PBEsol on HSE06 geometries predicts that an O vacancy (charge +2; 0.1 Å into the amorphous Al2O3 from the interface; nearest its centre are O at 1.9 Å, Al at 1.9 Å and O at 2.1 Å) in a stack of amorphous Al2O3 on cubic bixbyite In2O3(001) (remark: atoms' shifts narrowly missed their lab check; one small model of the interface; includes a wider rearrangement of the stack) has an initial-state O 1s XPS shift produced by the defect at a single atomic site 2.5 Å from its center of -0.79 eV, an initial-state Al 2p XPS shift produced by the defect at a single atomic site 2.7 Å from its center of 0.17 eV, an initial-state O 1s XPS shift produced by the defect at a single atomic site 2.9 Å from its center of 0.55 eV, a defect-induced O 1s core-level binding energy shift (initial-state approximation, single atom at 3.1 Å from the defect centre, 3rd highest in value of 3 groups there) of -0.02 eV, an initial-state ΔBE(O 1s) due to the defect (single atom, 2nd highest ΔBE of 3 site types 3.1 Å from defect center) of 0.10 eV and a defect-induced ΔE_B(O 1s) (initial state, one atom 3.1 Å from the defect center, highest of 3 distinct values there) of 0.84 eV. PBEsol on HSE06 geometries gives interstitial H (charge -1; 4.7 Å into the amorphous SiO2 from the interface; nearest its centre are H at 0.0 Å, Si at 1.5 Å and O at 2.2 Å) in a stack of monoclinic HfO2(001) on amorphous SiO2 (remark: atoms' shifts narrowly missed their lab check; one small model of the interface) an initial-state O 1s XPS shift produced by the defect at a single atomic site 3.6 Å from its center of -0.77 eV, an initial-state Si 2p XPS shift produced by the defect at a single atomic site 3.8 Å from its center of -1.40 eV, a defect-induced Si 2p core-level binding energy shift (initial-state approximation, single atom at 3.9 Å from the defect centre, lower-valued of 2 groups there) of -0.58 eV and a defect-induced initial-state Si 2p binding-energy shift for one atom 3.9 Å from the defect center (higher-valued of 2 site types at that distance) of -0.30 eV.